| Compound | Space group | Functional | Volume per atom [A^3/atom] |
|---|---|---|---|
| cubic AgRu<sub>3</sub> | Pm-3m | PET-OMat-S (machine-learned potential) | 14.6 |
| hexagonal YZn<sub>3</sub>C<sub>2</sub> | P6/mmm | WC | 12.7 |